Simulation summary

compound	space group	case	method	remark	result
MgCd$_{3}$Se$_{4}$	No. 156	neutral magnesium monovacancy, supercell of 32 atoms	LDA	-	net μ$_{spin}$ per cell 0.000 μB; maximum local spin moment 0.000 μB
Ba$_{8}$AgAs$_{5}$	No. 82	neutral silver on the arsenic site (site 1 of 2), supercell of 28 atoms	PBEsol	doubtful: the moment doesn't fit the electron count, so bands are partly filled on this k-mesh	net μ$_{spin}$ per cell 1.111 μB; maximum local spin moment 0.070 μB
B1 YN	-	ruthenium replacing yttrium, 25% Ru doping	PBE0	-	net μ$_{spin}$ per cell 1 μB; maximum local spin moment 0.607 μB
pinchite (Hg$_{5}$O$_{4}$Cl$_{2}$)	-	nitrogen replacing oxygen, 1 out of 16	r2SCAN	-	net μ$_{spin}$ per cell 1 μB; maximum local spin moment 0.752 μB
CsMnCrF$_{6}$	No. 149	neutral chromium self-interstitial, supercell of 27 atoms	TASK	-	net μ$_{spin}$ per cell 30 μB; maximum local spin moment 4.690 μB
FrMnCl$_{3}$	No. 194	bismuth replacing manganese, 1 out of 6	PBEsol+SOC	doubtful: the moment doesn't fit the electron count, so bands are partly filled on this k-mesh	net μ$_{spin}$ per cell 24.23 μB; maximum local spin moment 4.415 μB; maximum on-site orbital magnetic moment (absolute value) 0.048 μB
4H-ZnS	-	vanadium replacing zinc (site 2 of 2), 1 out of 16	PBEsol	-	net μ$_{spin}$ per cell 3 μB; maximum local spin moment 2.218 μB
AlB$_{5}$N$_{6}$	No. 156	silicon replacing boron (site 3 of 5), 5% Si doping	MS-B86bl	-	net μ$_{spin}$ per cell 1 μB; maximum local spin moment 0.092 μB
Ca3V2O8	C2/m	W substituting for V, 1 in 8	LDA+U	-	net μ$_{spin}$ per cell 1 μB; maximum local spin moment 0.895 μB
TaO$_{2}$F	No. 74	neutral tantalum monovacancy, supercell of 32 atoms	SCAN	doubtful: the moment doesn't fit the electron count, so bands are partly filled on this k-mesh	net μ$_{spin}$ per cell 1.391 μB; maximum local spin moment 0.322 μB
MgPb$_{3}$Se$_{2}$Te$_{2}$	No. 160	neutral lead on the tellurium site (next to 6 Pb), supercell of 32 atoms	r2SCAN	doubtful: the moment doesn't fit the electron count, so bands are partly filled on this k-mesh	net μ$_{spin}$ per cell 1.854 μB; maximum local spin moment 0.538 μB
Li$_{2}$MnSnSe$_{4}$	No. 82	silver replacing manganese, 1 out of 4	PBEsol	doubtful: the moment doesn't fit the electron count, so bands are partly filled on this k-mesh	net μ$_{spin}$ per cell 4.375 μB; maximum local spin moment 4.041 μB
HfPt$_{2}$S$_{3}$Se$_{3}$	No. 156	bismuth replacing selenium (site 2 of 3), 1 out of 12	HSE06+D3(BJ)	doubtful	net μ$_{spin}$ per cell 0.000 μB; maximum local spin moment 0.000 μB
Rb$_{2}$CrF$_{5}$	No. 123	selenium replacing fluorine (2-fold site), 1 out of 20	PBEsol	doubtful	net μ$_{spin}$ per cell 0.266 μB; maximum local spin moment 2.454 μB
wadsleyite (Mg$_{2}$SiO$_{4}$)	No. 74	platinum replacing silicon, 1 out of 8	r²SCAN+rVV10	-	net μ$_{spin}$ per cell 2 μB; maximum local spin moment 0.814 μB
Ta$_{2}$Nb$_{4}$VN$_{7}$	No. 187	hafnium replacing tantalum, 16.7% Hf doping	r²SCANh	doubtful	net μ$_{spin}$ per cell 0.111 μB; maximum local spin moment 0.033 μB